Calculated properties

baddeleyite-type HfO<sub>2</sub>, Nb on the Hf site adjacent to Mg on the Hf site, charge -2, spin 1/2, about C1 symmetry, nucleus: O with 1 Nb at 1.92 Å, 1 Mg at 2.05 Å and 1 Hf at 2.08 Å, 1.92 Å from the atom with the most spin by HSE06 => a<sub>iso</sub>(¹⁷O) 3.39 MHz, electron–nuclear dipolar coupling constant T for ¹⁷O (A∥ = A<sub>iso</sub> + 2T) -6.03 MHz, ¹⁷O quadrupolar coupling constant C<sub>Q</sub> 2.02 MHz, nuclear quadrupole coupling asymmetry η 0.34, site spin magnetisation (Voronoi-cell integration) 0.030 electrons, local p-channel spin population (PAW-sphere projection) 0.003 electrons